According to PBE, As1 Bi1 Cu4 P2 S4 in Pm (remark: doubtful: it includes the strain energy of another functional's geometry) has a Cu$_{4}$BiAs$_{3}$S$_{4}$–Cu$_{4}$BiP$_{3}$S$_{4}$ mixing energy (Pm endmembers as reference) of 3.093 meV per atom.